a-WO3 with 4.1 OH/nm² (W native oxide model), MoO2Cl2 adsorbed on a full inhibitor layer of trimethoxy(propyl)silane (bound by Si(nPr)(OMe)3 + H* → SiC5H13O2* + CH4O; 2.0 per nm²), 1.46 nm² cell by r2SCAN+rVV10 (remark: one patch of a glass that a learned potential made) => shortest distance from the molecule's Mo to an inhibitor's O 2.29 Å, height of the precursor Mo atom above the topmost heavy atom of the undisturbed layer -0.5 Å, total Bader charge of the adsorbed molecule -0.10 e